First-principles data

MgNbNi2 (P4/mmm) / HSE06 / elastic modulus C44 89.93 GPa / Voigt-Reuss-Hill Poisson ratio ν_VRH 0.307 / longitudinal wave speed cL in a polycrystal 5.505 km s⁻¹ / polycrystalline shear wave velocity 2.902 km s⁻¹ / Debye temperature from elastic constants 403.5 K